Calculated properties

Compound	Space group	Method	Cell volume per atom [Å³/atom]
Rh1 V1 Zn1	P4/nmm	HSE06 hybrid DFT	13